Simulation summary

HSE06 (relaxed in HSE06) predicts that interstitial O in amorphous In-Ga oxide (In:Ga = 1:1) (remark: a learned potential made the glass; not checked against measurements, and a related check on crystals missed) has a standard deviation over sites of the effective correlation energy U of 0.44 eV. HSE06 (relaxed in HSE06) predicts that N on O's site in amorphous Ga2O3 (remark: a learned potential made the glass; not checked against measurements, and a related check on crystals missed) has a standard deviation over sites of the effective correlation energy U of 0.59 eV. hybrid DFT (HSE06) predicts that N_O in amorphous In-Ga-Zn-O (In:Ga:Zn = 3:1:1) (remark: a learned potential made the glass; not checked against measurements, and a related check on crystals missed; a single hole may be bound too weakly) has a standard deviation over sites of the effective correlation energy U of 0.42 eV.